DFT results

Calculations on Rb₅AgTe₃ [P6̄2m, #189] with PET-OMAD-S (machine-learned potential) yield a heat of formation of -0.8 eV/atom.
With r²SCAN, we obtain for Y6ScAlN8 [R-3m] a heat of formation of -1.9 eV/atom.
Calculations on CoNiSi [Amm2] with LDA (remark: doubtful: it includes the strain energy of another functional's geometry) yield a heat of formation of -0.5 eV/atom.
Calculations on Mg2CdZn3O6 [P3m1] with MACE-MPA-0 (machine-learned potential) yield a heat of formation of -1.9 eV/atom.